{"compound": "anatase (TiO₂)", "system": "Mg_{Ti} center, spin-polarized, total moment 2 μB at charge state +2 and 1 μB at charge state +1", "method": "DFT-HSE06", "remark": "the same atoms are lower as another defect; the carrier changes its orbital on the way; the host also self-traps holes; such barriers missed their lab check, and real ones can be far lower", "ΔEb for h⁺ capture (Marcus), initial charge state +1 [eV]": 0.06}
{"compound": "sphalerite (ZnS)", "system": "Va_{Zn} center, spin-polarized, total moment 1 μB at charge state +1 and 0 μB at charge state 0", "method": "HISS", "remark": "the carrier changes its orbital on the way; such barriers missed their lab check, and real ones can be far lower", "ΔEb for h⁺ capture (Marcus), initial charge state 0 [eV]": 0.01}
{"compound": "wurtzite AlN", "system": "Mo_{Al} center, spin-polarized, total moment 2 μB at charge state +1 and 1 μB at charge state 0", "method": "DD-r2SCAN", "remark": "the spin is unsure; a lower electronic state was found; such barriers missed their lab check, and real ones can be far lower", "electron capture barrier from Marcus theory (initial charge state +1) [eV]": 0.78}
{"compound": "hexagonal La2O3", "space_group": "P-3m1", "system": "Co on La's site, net spin 4 μB at charge 0 and 3 μB at charge -1", "method": "DFT-HSE06", "remark": "the host also self-traps holes; such barriers missed their lab check, and real ones can be far lower", "ΔEb for h⁺ capture (Marcus), initial charge state -1 [eV]": 0.13}
{"compound": "monoclinic ZrO2", "space_group": "P21/c", "system": "N on O's site, on the O site with 3 Zr neighbours at a mean 2.09 Å, net spin 0 μB at charge +1 and 1 μB at charge 0", "method": "DFT-HSE06", "remark": "one charge is never the lowest (negative U); a lower electronic state was found; one vibration describes it poorly; the host also self-traps holes; from an extrapolated curve; such barriers missed their lab check, and real ones can be far lower", "ΔEb for h⁺ capture (Marcus), initial charge state 0 [eV]": 0.09}
{"compound": "zinc-blende GaAs", "space_group": "F-43m", "system": "nearest-neighbor N_{As}–Hᵢ pair, spin-polarized, total moment 0 μB at charge state +1 and 1 μB at charge state 0", "method": "DD-r2SCAN", "remark": "such barriers missed their lab check, and real ones can be far lower", "electron capture barrier from Marcus theory (initial charge state +1) [eV]": 0.00, "ΔEb for h⁺ capture (Marcus), initial charge state 0 [eV]": 0.17}
{"compound": "diamond cubic Si", "space_group": "Fd-3m", "system": "Ga on Si's site next to S on Si's site, net spin 0 μB at charge +1 and 1 μB at charge 0", "method": "DFT-HSE06", "remark": "such barriers missed their lab check, and real ones can be far lower", "electron capture barrier from Marcus theory (initial charge state +1) [eV]": 0.11}
{"compound": "wurtzite GaN", "space_group": "P63mc", "system": "Mg on Ga's site next to a vacancy of Ga, net spin 2 μB at charge 0 and 3 μB at charge -1, in a metastable form at charge 0", "method": "DD-r2SCAN", "remark": "may be a broken-symmetry spin state; the spin is unsure; the carrier's state changes on the way, so the curve is extrapolated; the carrier changes its orbital on the way; such barriers missed their lab check, and real ones can be far lower", "electron capture barrier from Marcus theory (initial charge state 0) [eV]": 1.52}